Computed values

We ran rev-vdW-DF2 on CCHCHCHC on Al-terminated Al₃Ti(110) and found that its shortest bond from adsorbate C to surface Ti is 1.99 Å, its shortest bond from adsorbate C to surface Al is 2.12 Å, its longest C-C bond length within the adsorbate is 1.46 Å and its longest C-H bond length within the adsorbate is 1.10 Å. When the reaction RuO3(OH)* + H2 → RuHO2(OH)2* on AlN(0001), with NH2 on three in four of the top Al atoms and NH3 on the rest, carrying the product of N-H* + RuO4 → N-RuO3(OH)* (1.00 nm² cell, gas at 10 Pa) is calculated with transition-state theory on rev-vdW-DF2//r2SCAN+rVV10 (remark: not checked against measurements; other bonds change too; the polar slab has an unscreened field; the product can fall back, so it assumes a further step that takes 1 s; the reference surface relaxed to a lower form; the surface rearranged as it relaxed; with estimated vibrations), the log10 of the net rate per site in s⁻¹, ignoring competing reactions (150 °C) is -20.8, the log10 of the net rate per site in s⁻¹, ignoring competing reactions (250 °C) is -17.9, the log10 of the net rate per site in s⁻¹, ignoring competing reactions (350 °C) is -16.7 and the log10 of the net rate per site in s⁻¹, ignoring competing reactions (450 °C) is -15.8. We ran transition-state theory on ωB97M-V//r2SCAN+rVV10 on the reaction N-H* + Hf(NMe2)4 → N-Hf(NMe2)3* + HNMe2 (Hf(NMe2)4 = tetrakis(dimethylamido)hafnium) on β-Si₃N₄(0001) with surface group densities of 6.0 nm⁻² (OH) and 6.0 nm⁻² (NH) (1.50 nm² cell, gas at 10 Pa) (remark: r2SCAN+rVV10 missed its lab check on sticking probabilities; an upper limit; from a constrained structure, not a true saddle; other bonds change too; the final products' energy is unknown; the product isn't quite the equation's; the slab has a lower form; with estimated vibrations) and found that its log10 of the net rate per site in s⁻¹, ignoring competing reactions (150 °C) is 1.1, its log10 of the net rate per site in s⁻¹, ignoring competing reactions (250 °C) is 0.3, its log10 of the net rate per site in s⁻¹, ignoring competing reactions (350 °C) is -0.2 and its log10 of the net rate per site in s⁻¹, ignoring competing reactions (450 °C) is -0.5. When CCNH on Ni/Si-terminated NiSi(111) is calculated with RPBE//rev-vdW-DF2 (remark: the same calculation in rev-vdW-DF2 missed its lab check), the formation energy (against CH4(g), NH3(g) and H2(g)) is 4.11 eV. We ran r2SCAN meta-GGA on an O atom (bonded to 3 Ga; 2.58 Å from the defect) at an O vacancy (charge +2; the missing O was bonded to 3 Ga; nearest metals Ga at 2.0 Å, Ga at 2.1 Å, Ga at 2.5 Å, In at 3.0 Å and Ga at 3.3 Å) in amorphous InGaO_x (In/Ga = 1/5) (remark: not checked against measurements; a learned potential made the glass; without the cell's charged background, about 0.2 eV higher per unit of positive charge; with the core hole its sign may differ) and found that its initial-state O 1s binding-energy shift (relative to its element's mean in the defect-free film) is 0.55 eV and its initial-state O 1s binding-energy shift (relative to the same atom without the defect) is 0.29 eV. We ran ωB97M-V/SMD//B3LYP-D4 on the formation of Si(OH)(OSiH₃)(NHSiH₃)(OP(O)(OH)₂) and SiH₃(OH) from H₃PO₄ and Si(OH)(OSiH₃)₂(NHSiH₃) in water (undissociated molecules at 1 mol/L in pure water, no explicit solvent) (remark: checked against only a few measurements) and found that its Gibbs energy of reaction at 25 °C is 7.5 kJ/mol and its electronic energy of reaction is -1.3 kJ/mol. When anatase-type TiO₂ containing 1 interstitial Li and 1 Ti-site Al for every 8 formula units (lowest arrangement found, stress-free, space group P222) is calculated with DD-PBE0 on r2SCAN+rVV10 geometries (remark: not checked against measurements), the calculated band gap is 3.53 eV. We ran r2SCAN meta-GGA on an O atom (bonded to 4 In at 2.16 to 2.29 Å) in amorphous InZnO_x (In/Zn = 5/1) (defect-free, quenched sample 2) (remark: such values missed their lab check; a learned potential made the glass; the sign means little, as η is near 1) and found that its quadrupole coupling C_Q of ¹⁷O is 1.46 MHz and its field-gradient asymmetry η is 0.92. We ran HISS on a Si dangling bond (backed by three Si, a centre of the Pb family) with added H near the interface of SiO₂ on Si(110) (0.8 Å into the Si from interface 2) (remark: one site in one model; shallow levels aren't counted; a lower structure may be missing) and found that its stable charge across the gap of Si is 0.00 e. When an anatase TiO₂ supercell of 12 formula units with 2 Ti replaced by Ga and 1 O vacancy (lowest arrangement found, stress-free, space group C2/m, the ideal anatase cell's axes a ≤ b) is calculated with r2SCAN+rVV10 (remark: this method missed its lab check), the soft-mode frequency along a is 273 cm-1, the soft-mode frequency along b is 122 cm-1, the soft-mode frequency along c is 311 cm-1, the soft-mode share of the ionic permittivity along a is 0.50, the soft-mode share of the ionic permittivity along b is 0.15 and the soft-mode share of the ionic permittivity along c is 0.21. When Hf(MeCp)2Me(OMe) adsorbed on 4H-SiC(0001), with one OH on each top Si atom (coverage 0.56 per nm², intact) is calculated with ωB97M-V//r2SCAN+rVV10 (remark: not checked against measurements; an idealized termination), the adsorption energy (negative if bound) is -0.85 eV. We ran a mean-field microkinetic model on optB88-vdW//rev-vdW-DF2 (worse than guessing on published processes) on thermal ALD of CuAl2 on Al-terminated θ-CuAl2(001) from Cu(P(CH3)3)Cp, then Al(CH3)3 (doses: 10 Pa for 2 s then 100 Pa for 10 s, with 5 s purges) (remark: this model missed its lab check; the precursor already loosens a ligand as it lands; the model has no sink for the precursor's carbon, so any that stays limits growth; saturation is unsure, as dense layers rebuild the surface; no growth of CuAl2, with solid C favoured; that may be false, as this functional puts deposition too far uphill) and found that its net Al growth per cycle (100 °C) is 0.00 atoms/nm² and its net Cu growth per cycle (100 °C) is 0.00 atoms/nm². When *CH₃CH(CH₃)NCHCNC(CH₂)CH₂ + *O → *CH₃CH(CH₂)NCHCNC(CH₂)CH₂ + *OH on Ni(111) is calculated with r2SCAN+rVV10//rev-vdW-DF2 (remark: not checked against measurements; its magnetic state may differ from rev-vdW-DF2's), the reaction energy (each species adsorbed separately) is 0.05 eV. When a free-standing 0.74 nm thick (111) film of NiAl (Pm-3m) (9 atomic layers, both faces Al-terminated, with 7.1 O atoms/nm² adsorbed in an ordered layer on the top face, 300 K, current along [1-21]) is calculated with PBEsol on rescaled r2SCAN geometries (remark: not checked against measurements), the ballistic conductance per width (Fermi level shifted by -0.2 eV) is 5.30 G₀/nm, the ballistic conductance per width (Fermi level shifted by -0.1 eV) is 4.82 G₀/nm, the ballistic conductance per width (Fermi level shifted by +0.1 eV) is 6.56 G₀/nm and the ballistic conductance per width (Fermi level shifted by +0.2 eV) is 6.68 G₀/nm. We ran LAK on r2SCAN geometries on an In atom (neighbours O at 2.12, 2.18, 2.21, 2.25, 2.33 and 2.48 Å; nearest metal Zn at 3.14 Å; 4.6 Å from the defect) at an O vacancy (charge +1; the missing O was bonded to 3 In and 1 Zn; nearest metals In at 2.1 Å, In at 2.3 Å, In at 2.4 Å, Zn at 2.4 Å and Zn at 3.0 Å) in am-InGaZnO₄ (remark: not checked against measurements; a learned potential made the glass; it may ionize in a larger cell; the isotropic part lacks core polarization; this form is never the stable one in HSE06) and found that its isotropic ¹¹⁵In hyperfine coupling is 230 MHz, its principal ¹¹⁵In hyperfine value (smallest in size) is 226 MHz, its principal ¹¹⁵In hyperfine value (middle in size) is 226 MHz and its principal ¹¹⁵In hyperfine value (largest in size) is 239 MHz. We ran r2SCAN meta-GGA on an O atom (bonded to 4 In; 3.86 Å from the defect) at an O vacancy (charge 0; the missing O was bonded to 2 In and 1 Zn; nearest metals In at 1.7 Å, In at 1.9 Å, Zn at 2.1 Å, In at 3.4 Å and In at 3.5 Å) in amorphous mixed oxide of indium, gallium and zinc in the atomic proportions 10:1:1 (remark: such values missed their lab check; a learned potential made the glass; it may ionize in a larger cell) and found that its quadrupole coupling C_Q of ¹⁷O is 1.91 MHz and its field-gradient asymmetry η is 0.67. We ran r2SCAN-D4//ωB97X-D3(BJ) on the gas-phase dissociative ionization e⁻ + GaMe3(C2H4) → GaMe3 + C2H4⁺ + 2 e⁻ (remark: not checked against measurements) and found that its thermochemical threshold energy at 0 K is 10.42 eV. When an additional lithium atom in the amorphous WO₃ matrix (charge +1, mean over cells' lowest sites) is calculated with r2SCAN meta-GGA (remark: a learned potential made the glass), the Bader charge of Li is 0.93 e and the net spin moment is 0 μB. When the fragmentation of gaseous SiCl₃(NH₂) into SiCl₃ and NH₂⁻ upon electron capture is calculated with r2SCAN-D4//ωB97X-D3(BJ) (remark: not checked against measurements), the thermochemical threshold energy at 0 K is 3.83 eV. We ran ωB97X-D3(BJ) on gaseous AlMe(SiMe3) (name: methyl(trimethylsilyl)aluminium) and found that its zero-point energy is 3.997 eV. We ran a mean-field microkinetic model on optB88-vdW//rev-vdW-DF2 (worse than guessing on published processes) on thermal ALD of Rh on Rh(211) from Rh(C2H4)2Cp, then HCOOH (doses: 10 Pa for 2 s then 100 Pa for 10 s, with 5 s purges) (remark: this model missed its lab check; every site acts as a step edge in the model; the precursor already loosens a ligand as it lands; the model has no sink for the precursor's carbon, so any that stays limits growth) and found that its lowest temperature of the ALD window (scanned from 50 to 400 °C) is 375 °C. We ran ωB97X-D3(BJ) on gaseous GaO(OH)⁺ (doublet, cation of: hydroxooxogallium) and found that its harmonic wavenumber (mode 1 of 6 in ascending order) is 172 cm-1, its harmonic wavenumber (mode 2 of 6 in ascending order) is 180 cm-1, its harmonic wavenumber (mode 3 of 6 in ascending order) is 701 cm-1, its harmonic wavenumber (mode 4 of 6 in ascending order) is 792 cm-1, its harmonic wavenumber (mode 5 of 6 in ascending order) is 917 cm-1 and its harmonic wavenumber (mode 6 of 6 in ascending order) is 3807 cm-1. When gaseous WO2I2 (10 Pa in 100 Pa of N2) is calculated with unimolecular rate theory on PBE0-D3(BJ) (remark: the same calculation in ωB97M-V missed its lab check on main-group rates), the log10 of an upper bound on the total one-step unimolecular decomposition rate in s⁻¹ (100 °C) is -27.1, the log10 of an upper bound on the total one-step unimolecular decomposition rate in s⁻¹ (200 °C) is -18.3, the log10 of an upper bound on the total one-step unimolecular decomposition rate in s⁻¹ (300 °C) is -12.8, the log10 of an upper bound on the total one-step unimolecular decomposition rate in s⁻¹ (400 °C) is -9.0 and the temperature at which an upper bound on the total one-step unimolecular decomposition rate reaches 0.01 s⁻¹ is 740 °C. When the reaction HfCl4 → HfCl3* + Cl* at a full inhibitor layer of butanal (bound by butanal → C4H7O* + ½ H2; 5.6 per nm²) on TiN(100) (clean surface) (1.78 nm² cell) is calculated with rev-vdW-DF2//r2SCAN+rVV10 (remark: not checked against measurements; an unconfirmed saddle; its electronic state is in doubt; other bonds change too), the activation barrier (from the adsorbed state) is 0.19 eV.